MS1 run on Ag3PtAu4Al8 in P1, no. 1 (remark: doubtful) finished: density of states within about 0.4 eV of the Fermi level = 0.218 states/eV per atom
DFT (LDA) run on Fe5Si3 in P63/mcm finished: density of states within about 0.4 eV of the Fermi level = 1.006 states/eV per atom, spin polarisation near the Fermi level = -33.78 %, largest spin moment on one atom = 1.674 μB [lab value: ordered moment 1.55 μB (Mn5Si3 type, for Fe, other of two inequivalent Fe sites)]